Calculated properties

| Crystal | System | Theory | Remark | Initial-state ΔBE(Zn 1s) vs. the Zn mean in the defect-free film [eV] | Zn 1s BE shift (initial state only, same atom, defective minus pristine) [eV] |
|---|---|---|---|---|---|
| amorphous InGaZnO₄ cooled from the melt at 3 K/ps | Zn atom (bonded to 4 O; 3.88 Å from the defect) at interstitial H (charge +1; as a hydroxyl; nearest metals Zn at 2.4 Å, In at 2.6 Å, In at 2.7 Å, Zn at 2.9 Å and Zn at 3.0 Å) | DFT (r2SCAN) | not checked against measurements; a learned potential made the glass; without the cell's charged background, about 0.2 eV higher per unit of positive charge; with the core hole its sign may differ | 0.05 | 0.05 |